Relaxed structures from a DFT study of Se on Si's site at the 30° Shockley partial in Si (Fd-3m)

They can include metastable forms and reference structures, such as a clean host or a free molecule. Learned potentials proposed many of the starting structures, and made any amorphous part.

The defect in the dipole's cell (SeSi575, charge +2), relaxed in r2SCAN:
576
Lattice="20.5541 -18.8822 0.9265 19.5229 18.8822 -0.7957 0 0 15.3992" pbc="T T T"
Si 11.998 9.025 -0.32
Si 27.568 9.826 -0.265
Si 16.5 5.888 -0.152
Si 25.383 6.674 -0.177
Si 25.363 9.023 -0.184
Si 14.237 9.806 -0.202
Si 14.266 12.173 -0.181
Si 16.549 3.532 -0.087
Si 23.221 3.537 -0.076
Si 23.172 5.889 -0.126
Si 18.725 6.668 -0.124
Si 18.709 9.024 -0.138
Si 20.932 9.807 -0.134
Si 20.941 12.163 -0.105
Si 23.16 12.949 -0.131
Si 16.506 12.952 -0.115
Si 23.194 15.305 -0.065
Si 21.014 2.748 -0.049
Si 16.563 15.31 -0.041
Si 18.804 16.106 -0.016
Si 12.378 -0.411 0.14
Si 18.905 -0.396 0.08
Si 14.549 0.389 0.066
Si 21.106 0.394 0.055
Si 12.421 -2.779 0.266
Si 10.288 -6.035 0.436
Si 10.283 -3.727 0.437
Si 30.338 -3.464 0.41
Si 30.344 -5.85 0.506
Si 8.048 -6.725 0.556
Si 5.878 -2.774 0.671
Si 32.61 -2.71 0.842
Si 5.952 -0.393 0.85
Si 3.787 0.407 0.942
Si 39.553 -0.409 1.068
Si 37.364 0.399 1.121
Si 4.064 2.762 1.164
Si 6.333 3.526 1.244
Si 32.829 -0.37 1.282
Si 6.377 5.891 1.319
Si 33.116 3.604 1.434
Si 33.131 5.945 1.481
Si 8.627 6.64 1.519
Si 28.702 6.72 1.609
Si 28.688 9.058 1.632
Si 10.883 9.831 1.579
Si 9.185 -0.625 1.717
Si 10.95 2.693 1.68
Si 30.903 2.874 1.651
Si 13.138 5.878 1.68
Si 26.506 5.903 1.737
Si 15.361 9.028 1.737
Si 24.348 2.76 1.849
Si 13.173 3.515 1.761
Si 26.549 3.55 1.787
Si 19.842 5.883 1.81
Si 15.368 6.666 1.758
Si 22.059 6.666 1.8
Si 22.039 9.019 1.788
Si 17.592 9.809 1.784
Si 24.254 9.8 1.75
Si 24.255 12.149 1.776
Si 17.611 12.168 1.813
Si 19.839 12.953 1.83
Si 28.815 -0.34 1.94
Si 24.457 0.404 1.932
Si 17.677 2.745 1.861
Si 19.893 3.529 1.866
Si 19.888 15.309 1.902
Si 22.114 16.106 1.884
Si 15.592 -0.4 2.041
Si 22.257 -0.39 1.973
Si 11.245 0.367 2.037
Si 17.796 0.393 2.003
Si 17.967 -16.114 2.097
Si 20.193 -15.32 2.079
Si 20.16 -3.541 2.112
Si 15.722 -2.753 2.128
Si 22.371 -2.739 2.117
Si 20.24 -12.962 2.151
Si 15.821 -12.16 2.205
Si 22.473 -12.181 2.168
Si 15.818 -9.811 2.23
Si 22.482 -9.819 2.197
Si 24.725 -9.055 2.245
Si 18.035 -9.03 2.192
Si 18.008 -6.677 2.179
Si 24.671 -6.682 2.223
Si 13.569 -5.906 2.243
Si 20.226 -5.894 2.169
Si 13.524 -3.553 2.192
Se 26.904 -3.529 2.21
Si 11.388 -9.064 2.349
Si 26.945 -6.04 2.309
Si 9.169 -2.885 2.328
Si 29.274 -2.634 2.301
Si 30.903 0.609 2.272
Si 29.208 -9.859 2.403
Si 11.374 -6.726 2.372
Si 31.468 -6.67 2.464
Si 6.943 -5.956 2.5
Si 6.961 -3.618 2.547
Si 33.713 -5.909 2.663
Si 33.756 -3.546 2.742
Si 7.256 0.364 2.698
Si 36.022 -2.772 2.819
Si 2.717 -0.407 2.86
Si 0.527 0.398 2.913
Si 36.294 -0.417 3.04
Si 34.131 0.387 3.134
Si 7.478 2.704 3.152
Si 34.203 2.768 3.31
Si 32.03 6.718 3.425
Si 9.747 3.43 3.537
Si 29.797 3.721 3.545
Si 9.755 5.822 3.478
Si 29.789 6.03 3.544
Si 11.999 9.025 3.534
Si 11.99 6.645 3.578
Si 27.583 9.811 3.585
Si 14.316 2.736 3.727
Si 27.655 2.784 3.715
Si 16.495 5.884 3.7
Si 23.183 5.887 3.722
Si 18.72 6.666 3.727
Si 25.393 6.677 3.671
Si 18.708 9.023 3.711
Si 25.369 9.027 3.664
Si 14.236 9.811 3.651
Si 20.931 9.808 3.715
Si 14.261 12.179 3.678
Si 20.947 12.165 3.743
Si 16.501 12.954 3.742
Si 23.169 12.951 3.717
Si 21.023 2.747 3.8
Si 16.541 3.526 3.766
Si 23.231 3.532 3.775
Si 16.551 15.312 3.821
Si 23.216 15.308 3.78
Si 18.791 16.106 3.841
Si 18.949 -0.394 3.918
Si 25.531 -0.367 3.895
Si 14.436 0.386 3.948
Si 21.151 0.395 3.9
Si 27.708 0.416 3.858
Si 21.276 -16.117 3.997
Si 16.887 -15.313 4.046
Si 23.518 -15.325 4.022
Si 19.049 -2.747 4.028
Si 12.224 -0.429 4.047
Si 16.917 -12.958 4.112
Si 23.574 -12.966 4.097
Si 19.138 -12.174 4.085
Si 19.141 -9.818 4.114
Si 21.366 -9.039 4.12
Si 21.336 -6.684 4.104
Si 16.9 -5.893 4.105
Si 23.565 -5.912 4.147
Si 23.495 -3.56 4.052
Si 16.843 -3.541 4.052
Si 12.414 -2.775 4.123
Si 25.818 -12.196 4.162
Si 12.508 -9.833 4.245
Si 25.841 -9.828 4.188
Si 14.713 -9.029 4.165
Si 14.69 -6.681 4.156
Si 25.685 -2.705 4.206
Si 28.083 -9.06 4.298
Si 28.117 -6.67 4.29
Si 10.244 -5.915 4.293
Si 10.224 -3.554 4.3
Si 30.374 -3.466 4.325
Si 8.046 -6.725 4.408
Si 30.354 -5.852 4.35
Si 5.918 -2.793 4.514
Si 6.132 -0.431 4.637
Si 32.659 -2.726 4.665
Si 3.925 0.39 4.745
Si 30.944 0.616 4.726
Si 32.995 -0.396 5.035
Si 39.494 -0.408 4.958
Si 37.302 0.397 5.024
Si 4.083 2.754 5.003
Si 6.346 3.516 5.077
Si 6.386 5.884 5.162
Si 33.138 3.616 5.256
Si 33.141 5.953 5.326
Si 30.937 2.871 5.376
Si 8.631 6.641 5.363
Si 10.88 9.837 5.43
Si 10.922 2.679 5.545
Si 13.128 5.867 5.534
Si 28.698 6.724 5.507
Si 28.688 9.06 5.505
Si 13.157 3.499 5.616
Si 26.543 3.552 5.641
Si 26.501 5.904 5.594
Si 15.362 6.659 5.609
Si 22.061 6.665 5.645
Si 15.359 9.022 5.586
Si 22.038 9.018 5.636
Si 17.591 9.804 5.633
Si 24.253 9.798 5.6
Si 24.25 12.146 5.63
Si 28.997 -0.348 5.705
Si 17.682 2.746 5.708
Si 24.348 2.746 5.703
Si 19.897 3.53 5.714
Si 19.845 5.884 5.657
Si 17.614 12.163 5.661
Si 19.843 12.951 5.676
Si 19.896 15.309 5.745
Si 22.124 16.107 5.725
Si 15.629 -0.401 5.845
Si 17.824 0.394 5.824
Si 24.439 0.387 5.838
Si 20.184 -15.32 5.937
Si 22.242 -0.399 5.852
Si 17.955 -16.116 5.957
Si 20.234 -12.963 6.005
Si 22.465 -12.179 6.021
Si 22.482 -9.82 6.049
Si 18.037 -9.027 6.044
Si 18.008 -6.675 6.033
Si 20.226 -5.894 6.025
Si 13.531 -3.556 6.041
Si 20.172 -3.541 5.96
Si 15.728 -2.754 5.969
Si 22.389 -2.748 5.978
Si 11.088 0.347 5.987
Si 15.828 -12.154 6.051
Si 15.821 -9.806 6.08
Si 24.717 -9.045 6.099
Si 24.709 -6.682 6.081
Si 13.574 -5.908 6.085
Si 26.947 -3.528 6.085
Si 29.168 -2.677 6.149
Si 11.388 -9.067 6.174
Si 11.378 -6.731 6.172
Si 26.941 -5.893 6.162
Si 29.207 -9.856 6.257
Si 31.458 -6.663 6.327
Si 9.143 -2.874 6.306
Si 6.936 -5.959 6.355
Si 6.942 -3.622 6.426
Si 33.701 -5.9 6.523
Si 33.741 -3.533 6.615
Si 36.002 -2.763 6.68
Si 2.779 -0.406 6.657
Si 0.586 0.397 6.723
Si 7.09 0.392 6.651
Si 36.159 -0.4 6.937
Si 9.141 -0.622 6.962
Si 33.954 0.425 7.049
Si 7.448 2.722 7.022
Si 34.162 2.786 7.168
Si 9.747 5.828 7.332
Si 32.032 6.719 7.273
Si 9.731 3.44 7.392
Si 29.854 3.55 7.381
Si 29.833 5.91 7.387
Si 11.985 6.647 7.428
Si 11.997 9.026 7.383
Si 27.568 9.826 7.435
Si 16.5 5.888 7.548
Si 25.383 6.673 7.523
Si 25.363 9.022 7.515
Si 14.236 9.807 7.498
Si 14.265 12.174 7.522
Si 27.852 0.428 7.639
Si 14.33 2.736 7.574
Si 27.663 2.773 7.558
Si 16.549 3.532 7.613
Si 23.226 3.528 7.623
Si 23.175 5.883 7.57
Si 18.725 6.668 7.576
Si 18.708 9.024 7.562
Si 20.931 9.807 7.565
Si 20.941 12.163 7.595
Si 23.16 12.949 7.569
Si 16.505 12.952 7.586
Si 23.193 15.305 7.636
Si 25.642 -0.39 7.732
Si 21.018 2.743 7.65
Si 16.563 15.31 7.662
Si 18.804 16.106 7.685
Si 21.29 -16.117 7.84
Si 12.378 -0.411 7.84
Si 18.912 -0.398 7.779
Si 14.549 0.389 7.766
Si 21.115 0.389 7.76
Si 16.865 -15.317 7.901
Si 23.53 -15.327 7.863
Si 23.58 -12.968 7.94
Si 19.132 -12.176 7.938
Si 16.839 -3.539 7.901
Si 23.529 -3.541 7.913
Si 19.048 -2.75 7.876
Si 16.909 -12.959 7.964
Si 25.823 -12.2 8.006
Si 19.143 -9.819 7.965
Si 25.845 -9.831 8.033
Si 14.708 -9.033 8.015
Si 21.367 -9.037 7.97
Si 14.68 -6.683 8.008
Si 21.349 -6.68 7.953
Si 16.891 -5.892 7.957
Si 23.574 -5.898 7.984
Si 12.421 -2.778 7.966
Si 25.748 -2.738 7.953
Si 12.494 -9.818 8.095
Si 28.096 -6.667 8.112
Si 10.288 -6.035 8.135
Si 10.283 -3.727 8.136
Si 28.082 -9.047 8.151
Si 30.328 -5.838 8.206
Si 30.341 -3.448 8.153
Si 8.048 -6.725 8.255
Si 5.877 -2.774 8.372
Si 32.607 -2.712 8.534
Si 5.952 -0.393 8.549
Si 3.787 0.407 8.642
Si 39.554 -0.409 8.768
Si 37.365 0.398 8.822
Si 4.064 2.761 8.863
Si 6.332 3.526 8.943
Si 32.826 -0.372 8.983
Si 6.377 5.89 9.019
Si 33.119 3.612 9.134
Si 33.135 5.95 9.18
Si 8.626 6.643 9.218
Si 28.702 6.721 9.308
Si 28.689 9.059 9.331
Si 10.878 9.837 9.279
Si 9.185 -0.625 9.417
Si 10.949 2.695 9.38
Si 30.91 2.879 9.351
Si 13.137 5.878 9.379
Si 26.507 5.902 9.436
Si 15.36 9.029 9.437
Si 24.255 9.8 9.45
Si 24.351 2.751 9.548
Si 13.172 3.515 9.461
Si 26.549 3.55 9.486
Si 19.843 5.882 9.509
Si 15.368 6.667 9.458
Si 22.06 6.664 9.496
Si 22.04 9.017 9.485
Si 17.591 9.809 9.484
Si 24.255 12.149 9.475
Si 17.609 12.168 9.514
Si 19.839 12.953 9.53
Si 28.837 -0.373 9.643
Si 24.474 0.398 9.633
Si 17.678 2.744 9.56
Si 19.895 3.528 9.564
Si 19.886 15.309 9.604
Si 22.112 16.106 9.585
Si 15.594 -0.4 9.74
Si 22.271 -0.399 9.674
Si 11.245 0.368 9.736
Si 17.799 0.392 9.7
Si 17.966 -16.116 9.797
Si 20.191 -15.321 9.779
Si 20.173 -3.538 9.809
Si 15.726 -2.753 9.825
Si 22.388 -2.75 9.812
Si 20.239 -12.965 9.851
Si 15.823 -12.157 9.905
Si 22.469 -12.183 9.867
Si 15.82 -9.808 9.929
Si 22.484 -9.824 9.896
Si 18.036 -9.028 9.892
Si 24.716 -9.047 9.943
Si 18.011 -6.676 9.878
Si 24.707 -6.685 9.92
Si 13.57 -5.906 9.942
Si 20.228 -5.892 9.868
Si 13.527 -3.553 9.891
Si 26.912 -3.532 9.913
Si 11.389 -9.064 10.048
Si 26.936 -5.894 10.001
Si 9.169 -2.885 10.028
Si 29.13 -2.698 9.999
Si 30.897 0.62 9.959
Si 29.205 -9.857 10.102
Si 11.375 -6.726 10.071
Si 31.458 -6.663 10.163
Si 6.943 -5.957 10.2
Si 6.961 -3.618 10.246
Si 33.704 -5.906 10.362
Si 33.75 -3.543 10.44
Si 7.256 0.364 10.398
Si 36.017 -2.772 10.519
Si 2.717 -0.407 10.56
Si 0.527 0.397 10.613
Si 36.293 -0.419 10.739
Si 34.13 0.385 10.831
Si 7.478 2.704 10.851
Si 34.202 2.766 11.009
Si 32.03 6.719 11.124
Si 9.747 3.432 11.237
Si 29.795 3.723 11.242
Si 9.753 5.825 11.178
Si 29.789 6.031 11.244
Si 11.996 9.027 11.231
Si 11.989 6.646 11.277
Si 27.583 9.811 11.284
Si 14.317 2.735 11.426
Si 27.656 2.778 11.411
Si 16.495 5.883 11.398
Si 23.183 5.889 11.42
Si 18.721 6.666 11.425
Si 25.394 6.677 11.369
Si 18.708 9.023 11.41
Si 25.369 9.027 11.364
Si 14.233 9.812 11.35
Si 20.932 9.806 11.414
Si 14.257 12.181 11.374
Si 20.947 12.164 11.442
Si 16.498 12.954 11.442
Si 23.169 12.95 11.416
Si 27.698 0.412 11.533
Si 21.024 2.747 11.498
Si 16.542 3.526 11.464
Si 23.23 3.535 11.467
Si 16.545 15.313 11.521
Si 23.216 15.308 11.48
Si 18.787 16.106 11.543
Si 18.951 -0.395 11.617
Si 25.528 -0.389 11.604
Si 14.436 0.386 11.647
Si 21.153 0.395 11.591
Si 21.275 -16.117 11.697
Si 16.886 -15.314 11.745
Si 23.518 -15.325 11.722
Si 19.052 -2.747 11.721
Si 12.224 -0.429 11.746
Si 16.917 -12.958 11.811
Si 23.574 -12.967 11.795
Si 19.137 -12.175 11.785
Si 19.142 -9.818 11.813
Si 21.366 -9.038 11.816
Si 21.343 -6.683 11.8
Si 16.901 -5.893 11.804
Si 23.568 -5.903 11.823
Si 16.845 -3.541 11.752
Si 23.518 -3.549 11.756
Si 12.415 -2.775 11.822
Si 25.727 -2.736 11.786
Si 25.817 -12.194 11.86
Si 12.509 -9.832 11.944
Si 25.843 -9.827 11.879
Si 14.713 -9.028 11.864
Si 14.691 -6.68 11.855
Si 28.1 -6.669 11.943
Si 28.083 -9.047 11.997
Si 10.245 -5.915 11.992
Si 30.334 -5.843 12.046
Si 10.225 -3.554 11.999
Si 30.354 -3.456 11.979
Si 8.046 -6.725 12.107
Si 5.918 -2.793 12.213
Si 6.132 -0.431 12.336
Si 32.634 -2.731 12.359
Si 3.925 0.39 12.445
Si 30.946 0.619 12.412
Si 32.991 -0.402 12.728
Si 39.493 -0.408 12.659
Si 37.301 0.396 12.723
Si 4.083 2.754 12.703
Si 6.346 3.516 12.777
Si 6.386 5.885 12.859
Si 33.137 3.616 12.954
Si 33.141 5.953 13.025
Si 30.936 2.87 13.071
Si 8.63 6.644 13.066
Si 10.878 9.837 13.129
Si 10.922 2.679 13.244
Si 13.128 5.867 13.232
Si 28.699 6.724 13.207
Si 28.688 9.061 13.206
Si 13.158 3.499 13.315
Si 26.542 3.554 13.333
Si 26.501 5.906 13.293
Si 15.362 6.659 13.308
Si 22.061 6.666 13.344
Si 15.359 9.022 13.284
Si 22.038 9.018 13.335
Si 17.592 9.804 13.332
Si 24.253 9.798 13.299
Si 24.25 12.146 13.329
Si 28.996 -0.347 13.379
Si 17.682 2.747 13.407
Si 24.342 2.764 13.404
Si 19.896 3.531 13.411
Si 19.844 5.885 13.356
Si 17.614 12.163 13.359
Si 19.843 12.951 13.375
Si 19.896 15.308 13.444
Si 22.124 16.107 13.424
Si 15.628 -0.401 13.544
Si 17.823 0.395 13.521
Si 24.424 0.409 13.505
Si 20.183 -15.321 13.636
Si 22.374 -2.744 13.646
Si 22.235 -0.393 13.552
Si 17.955 -16.117 13.656
Si 20.234 -12.964 13.703
Si 15.828 -12.154 13.75
Si 22.464 -12.18 13.719
Si 22.482 -9.821 13.745
Si 18.037 -9.027 13.743
Si 18.008 -6.675 13.733
Si 20.225 -5.894 13.718
Si 13.531 -3.556 13.74
Si 20.161 -3.541 13.663
Si 26.947 -3.534 13.725
Si 15.728 -2.754 13.668
Si 11.088 0.347 13.686
Si 15.821 -9.806 13.78
Si 24.717 -9.046 13.79
Si 24.707 -6.684 13.758
Si 13.575 -5.908 13.785
Si 26.939 -5.896 13.832
Si 29.164 -2.675 13.819
Si 29.205 -9.853 13.948
Si 11.389 -9.067 13.874
Si 11.378 -6.731 13.872
Si 31.455 -6.663 14.008
Si 9.143 -2.874 14.005
Si 6.937 -5.959 14.054
Si 6.943 -3.622 14.125
Si 33.698 -5.901 14.221
Si 33.728 -3.534 14.304
Si 35.993 -2.763 14.383
Si 2.779 -0.406 14.357
Si 0.586 0.397 14.422
Si 7.09 0.392 14.351
Si 36.156 -0.4 14.636
Si 9.141 -0.622 14.661
Si 33.95 0.424 14.74
Si 7.448 2.722 14.721
Si 34.16 2.785 14.866
Si 9.748 5.827 15.03
Si 32.032 6.717 14.972
Si 9.732 3.439 15.092
Si 29.855 3.548 15.076
Si 29.832 5.91 15.087
Si 11.986 6.645 15.128
Si 27.858 0.433 15.312
Si 14.33 2.736 15.273
Si 27.661 2.78 15.254
Si 25.632 -0.336 15.418
Si 21.29 -16.117 15.54
Si 25.641 -2.684 15.46
Si 16.864 -15.318 15.6
Si 23.531 -15.327 15.562
Si 23.58 -12.967 15.638
Si 19.131 -12.177 15.637
Si 23.472 -3.559 15.611
Si 16.833 -3.539 15.603
Si 19.04 -2.748 15.576
Si 16.908 -12.96 15.663
Si 25.824 -12.201 15.705
Si 19.14 -9.82 15.664
Si 25.843 -9.831 15.725
Si 14.707 -9.034 15.715
Si 21.366 -9.04 15.667
Si 14.679 -6.684 15.708
Si 21.34 -6.684 15.651
Si 16.889 -5.892 15.656
Si 23.57 -5.911 15.663
Si 12.493 -9.818 15.795
Si 28.109 -6.662 15.772
Si 28.081 -9.055 15.854
